Computed values

CoRhO(PO4) [C2/c] | r²SCAN | magnetic moment 0.0 μ_B/atom
lutetium oxychloride (LuOCl) [R-3m] | r2SCAN+D4 | density 6.82 g cm⁻³ | energy above the convex hull of competing phases -98 meV per atom
lithium ytterbium oxide (Li2Yb8O9) [P-31m] | HSE | theoretical direct band gap 1.02 eV
CsBr3 [Pnma] | G₀W₀@r2SCAN, before the exciton | theoretical G0W0 band gap without excitonic effects 4.54 eV
NaLi(BF4)2 [F-43m] | GGA-PBE | magnetic moment 0.0 μ_B/atom
Li-In compound Li5In [P6/mmm] | r²SCAN | magnetic moment 0.0 μ_B/atom
Lu-Mg-Pt-Sn compound LuMg3Pt3Sn2 [Amm2] | GGA-PBE | average volume per atom 20 Å³/atom
sodium cobalt fluoride (Na2CoF6) [P42/mnm] | r2SCAN+U | maximum local moment m_max 0.89 Bohr magnetons | magnetization 0.00 T | min(E_non-FM) − EFM -1 meV per magnetic atom
thallium iron chloride (TlFeCl6) [R-3] | r2SCAN+rVV10 | average volume per atom 23 Å³/atom
Li2CdCl4 [C2] | r2SCAN+rVV10 | average volume per atom 22 Å³/atom
Cs-Pd-Bi compound Cs2PdBi2 [Cmcm] | HSE | magnetic moment 0.0 μ_B/atom
titanium zinc antimonide (Ti5ZnSb3) [P63/mcm] | GGA-PBE | density 6.89 g cm⁻³ | energy above the convex hull of competing phases -65 meV per atom | cohesive energy 4.47 eV per atom | N(EF) 0.56 per eV per atom
Ti-Fe-Ga compound Ti2FeGa8 [P4/mmm] | r²SCAN | shear modulus 46.5 GPa | Young's modulus E 122 GPa
C40 tantalum disilicide | r²SCAN | E_form -0.5 eV per atom; vs experiment: formation enthalpy = -119.3 kJ/mol, or -0.4122 eV/atom (hexagonal)
Bi2HgO2Se2 [C2/m] | HSE06+D3 | theoretical E_gap 1.8 eV
rubidium beryllium cobalt oxide (Rb2BeCo2O4) [P42/nnm] | r²SCAN | theoretical E_gap 1.5 eV
protactinium osmium boride (PaOs4B4) [P42/n] | GGA-PBEsol | average volume per atom 12 Å³/atom
potassium tin chloride (KSn2Cl5) [P21/c] | HSEsol | average volume per atom 28 Å³/atom
Cs-Pd-Sn compound CsPdSn [I-42m] | r²SCAN | E_form -0.3 eV per atom
Na-Eu-Au compound Na2EuAu2 [P-3m1] | GGA-PBE | E_form -0.4 eV per atom
Li4CoO3(O2) [C2/m] | r2SCAN+U | E_form -1.6 eV per atom
thallium mercury sulfide (Tl2Hg3S4) [C2/c] | HSE06+D3 | E_form -0.3 eV per atom
lithium thallium tin telluride (LiTlSnTe2) [P4/nmm] | HSE | theoretical direct band gap 1.01 eV
potassium hexafluoroosmate(V) (KOsF6) [R-3] | HSE | theoretical E_gap 3.8 eV
barium calcium selenide (Ba3CaSe4) [P-3m1] | r²SCAN (remark: the crystal is unstable) | reaction energy for release of solid selenium 3.90 eV per Se atom
Sc2CAs [P63/mmc] | r²SCAN | magnetic moment 0.0 μ_B/atom
CoVO(AsO4) [C2/c] | r²SCAN | magnetic moment 0.1 μ_B/atom
Ni2TeO6 [P312] | GGA-PBE | average volume per atom 10 Å³/atom
rubidium vanadium antimonide (RbV3Sb5) [P6/mmm], double counting: fixed, kelvin: 600 | PBEsol+DMFT at 600 K with a fixed double counting, paramagnetic | DMFT-calculated electronic gap of the paramagnet 0.0 eV | DMFT mass renormalization 1.3 | Sommerfeld coefficient γ per formula unit from DMFT 21.3 mJ/(mol K²) | largest screened local moment along one axis from paramagnetic DMFT 0.3 Bohr magnetons | maximum DMFT instantaneous local moment √⟨m_z²⟩ 1.92 Bohr magnetons; vs experiment: RbV3Sb5 (P6/mmm): band gap = 0 eV (a metal, no gap)
U2ZrB4H2 [R-3m] | GGA-PBE | maximum local moment m_max 1.28 Bohr magnetons | magnetization 0.00 T | abs(P(EF)) 0.0 % | min(E_non-FM) − EFM -2 meV per magnetic atom
calcium ferrite (CaFe2O4) [R-3] | r2SCAN+U | magnetic moment 0.0 μ_B/atom
Li2CoOS [Pmma] | r²SCAN | theoretical E_gap 0.6 eV